bare copper(111), reaction Ru(dmbd)(CO)3 → Ru(dmbd)(CO)2* + CO* (Ru(dmbd)(CO)3 = tricarbonyl(2,3-dimethylbutadiene)ruthenium) at a full inhibitor layer of pyridine (bound by pyridine → C5H4N* + ½ H2; 4.7 per nm²), less one molecule per cell,, at a gas pressure of 10 Pa, in a 1.48 nm² simulation cell by transition-state theory on r²SCAN+rVV10 (remark: not checked against measurements; an unconfirmed saddle; the product can fall back, so it assumes a further step that takes 1 s; with estimated vibrations) => lg(r_net / s⁻¹) per site, competing pathways excluded, T = 150 °C -18.0, lg(r_net / s⁻¹) per site, competing pathways excluded, T = 250 °C -15.3, lg(r_net / s⁻¹) per site, competing pathways excluded, T = 350 °C -14.3
amorphous SiO2 with 4.1 F per nm², reaction F* + HfCl4 → Cl* + HfFCl3, 1.45 nm² cell, gas at 10 Pa by transition-state theory on ωB97M-V//r²SCAN+rVV10 (remark: r2SCAN+rVV10 missed its lab check on sticking probabilities; an unconfirmed saddle; one patch of a glass that a learned potential made; the slab has a lower form; with estimated vibrations) => lg(r_net / s⁻¹) per site, competing pathways excluded, T = 150 °C -4.9, lg(r_net / s⁻¹) per site, competing pathways excluded, T = 250 °C -4.1, lg(r_net / s⁻¹) per site, competing pathways excluded, T = 350 °C -3.4, lg(r_net / s⁻¹) per site, competing pathways excluded, T = 450 °C -3.0
bare Mo(110), reaction MoO2Cl2 → MoOCl2* + O* at a full inhibitor layer of butanoic acid (bound by nPrCOOH → C4H7O* + O* + ½ H2; 3.9 per nm²), 1.54 nm² cell, gas at 10 Pa by transition-state theory on rev-vdW-DF2//r²SCAN+rVV10 (remark: not checked against measurements; a lower path may exist; from a constrained structure, not a true saddle; the inhibitors move aside, over an unknown barrier; the rate leaves out the wait in a deeper state, so may be far too fast; the top may be a constrained point on the way into the layer; with estimated vibrations) => lg(r_net / s⁻¹) per site, competing pathways excluded, T = 250 °C -0.3, lg(r_net / s⁻¹) per site, competing pathways excluded, T = 400 °C -0.8, lg(r_net / s⁻¹) per site, competing pathways excluded, T = 550 °C -3.1
amorphous TiO2 with 4.1 OH per 100 Å² of surface, reaction O-H* + Mo(PhEt)2 → O-Mo(PhEt)(PhEt·H)* (Mo(PhEt)2 = bis(ethylbenzene)molybdenum), at a gas pressure of 10 Pa, in a 1.46 nm² simulation cell by transition-state theory on rev-vdW-DF2//r²SCAN+rVV10 (remark: this method missed its lab check on sticking probabilities; a lower path may exist; a spin crossing wasn't calculated; a structure isn't fully relaxed; an electron probably moves on adsorption; its electronic state is in doubt; one patch of a glass that a learned potential made; the adsorbed molecule is an ion; the path was followed in a higher electronic state; the product can fall back, so it assumes a further step that takes 1 s) => lg(r_net / s⁻¹) per site, competing pathways excluded, T = 150 °C -3.7, lg(r_net / s⁻¹) per site, competing pathways excluded, T = 250 °C -5.1, lg(r_net / s⁻¹) per site, competing pathways excluded, T = 350 °C -6.8, lg(r_net / s⁻¹) per site, competing pathways excluded, T = 450 °C -8.0
bare TiN(100), reaction RuCp2 → C10H9Ru* + H* (by C-H scission, on the surface's metal atoms; RuCp2 = bis(cyclopentadienyl)ruthenium) at a full inhibitor layer of butanal (bound by butanal → C4H7O* + ½ H2; 5.6 per nm²), 1.78 nm² cell, gas at 10 Pa by transition-state theory on optB88-vdW//r²SCAN+rVV10 (remark: not checked against measurements; from a constrained structure, not a true saddle; the final products' energy is unknown; with estimated vibrations) => lg(r_net / s⁻¹) per site, competing pathways excluded, T = 150 °C -57.9, lg(r_net / s⁻¹) per site, competing pathways excluded, T = 250 °C -46.8, lg(r_net / s⁻¹) per site, competing pathways excluded, T = 350 °C -39.2
amorphous Al2O3 with 7.2 OH per 100 Å² of surface, reaction [C4H12NSi]* + Mo(PhEt)2 → [C4H12NSi]Mo(PhEt)* + PhEt (Mo(PhEt)2 = bis(ethylbenzene)molybdenum) at a full inhibitor layer of bis(dimethylamino)dimethylsilane (bound by SiMe2(NMe2)2 + H* → SiC4H12N* + C2H7N; 1.8 per nm²), less one molecule per cell,, at a gas pressure of 10 Pa, in a 1.11 nm² simulation cell by transition-state theory on HSE06-D3(BJ)//r²SCAN+rVV10 (remark: not checked against measurements; crowded by its periodic images; from a constrained structure, not a true saddle; one patch of a glass that a learned potential made; the slab has a lower form; with estimated vibrations) => lg(r_net / s⁻¹) per site, competing pathways excluded, T = 150 °C -27.0, lg(r_net / s⁻¹) per site, competing pathways excluded, T = 250 °C -21.1, lg(r_net / s⁻¹) per site, competing pathways excluded, T = 350 °C -18.1
amorphous Si3N4 with 4.3 NH2 and 4.3 NH per nm², reaction N-H* + butanal → N-(butanal·H)*, 1.16 nm² cell, gas at 10 Pa by transition-state theory on optB88-vdW//r²SCAN+rVV10 (remark: r2SCAN+rVV10 missed its lab check on sticking probabilities; includes a surface proton's move; its edge-sharing tetrahedra may be unusually reactive; one patch of a glass that a learned potential made; the product can fall back, so it assumes a further step that takes 1 s; the slab has a lower form; with estimated vibrations) => lg(r_net / s⁻¹) per site, competing pathways excluded, T = 150 °C -13.4, lg(r_net / s⁻¹) per site, competing pathways excluded, T = 250 °C -13.7, lg(r_net / s⁻¹) per site, competing pathways excluded, T = 350 °C -13.8, lg(r_net / s⁻¹) per site, competing pathways excluded, T = 450 °C -13.9
Cu2O(100) with 5.6 bridging OH/nm² (model of native copper oxide), reaction O-[C4H12NSi]* + Hf(NMe2)4 → O-Hf(NMe2)3* + [C4H12NSi]NMe2 (Hf(NMe2)4 = tetrakis(dimethylamido)hafnium) at a full inhibitor layer of bis(dimethylamino)dimethylsilane (bound by SiMe2(NMe2)2 + H* → SiC4H12N* + C2H7N; 1.4 per nm²), less one molecule per cell,, at a gas pressure of 10 Pa, in a 1.43 nm² simulation cell by transition-state theory on r²SCAN+rVV10 (remark: not checked against measurements; with estimated vibrations) => lg(r_net / s⁻¹) per site, competing pathways excluded, T = 150 °C -9.9, lg(r_net / s⁻¹) per site, competing pathways excluded, T = 250 °C -9.0, lg(r_net / s⁻¹) per site, competing pathways excluded, T = 350 °C -8.4